Simulation summary

B1 KI
functional: r²SCAN+rVV10
bulk modulus: 14 GPa
lab value: bulk modulus 11.7 GPa (NaCl structure, 298 K, adiabatic)

La2Pt3AgAs4 [P-4m2, No. 115]
functional: DFT-r2SCAN
formation energy: -1.0 eV/atom

PdAu2Sn3 [R-3c]
functional: DFT-r2SCAN
states at the Fermi level per eV per atom of its element (Pd 4d): 0.18
states at the Fermi level per eV per atom of its element (Au 5d): 0.084
states at the Fermi level per eV per atom of its element (Sn 5s): 0.095
states at the Fermi level per eV per atom of its element (Sn 5p): 0.39

Sr2CrPt4Ge3 [P-4m2, No. 115]
functional: DFT-r2SCAN
sizes of spin moments (with spin-orbit coupling, Cr): 3.32 μB